First-principles data

orthorhombic Al5As3S3 (Pmm2, #25)
functional: r2SCAN+rVV10
remark: or more
effective hole mass mh* along the direction of largest mass: 50 m0

cubic CaSc2Se4 (Fd-3m, #227)
functional: r²SCAN
effective hole mass mh* along the direction of largest mass: 2.09 m0
splitting between the top two valence bands at the VBM: 0.00 eV
minimum splitting between the top two valence bands near the VBM: 0.00 eV
energy separation between the VBM and the opposite-spin valence band edge: 0.00 eV

phoenicochroite (Pb2CrO5)
functional: r²SCAN
remark: or more
effective hole mass mh* along the direction of largest mass: 50 m0